First-principles data

r2SCAN meta-GGA run on Y2CF in P-3m1 finished: volume = 18.1 Å³ per atom
DFT (PBEsol) run on Lu2MgPd3 in P4/mmm, wavelength: 633, thickness: 10 finished: least plasma energy over polarisations = 5.60 eV, reflectance at 633 nm = 63 %, plasmonic quality −ε1/ε2 at 633 nm = 0.84, lightness L* = 78, redness a* = 3, yellowness b* = 14